First-principles data

Within r2SCAN meta-GGA, Ba4P in Fdd2, no. 43 is found to have a formation energy from the elements of -0.60 eV atom⁻¹.
Within r2SCAN+rVV10, ZnN4H8Cl2 in C2/m, no. 12 is found to have a formation energy from the elements of -0.49 eV atom⁻¹.
In2TeS4 in I4/m, no. 87 was studied in r2SCAN+rVV10, where its formation energy from the elements equals -0.50 eV atom⁻¹.
Within r2SCAN+U, CuNi2TeO6 in P1 is found to have a formation energy from the elements of -1.14 eV atom⁻¹.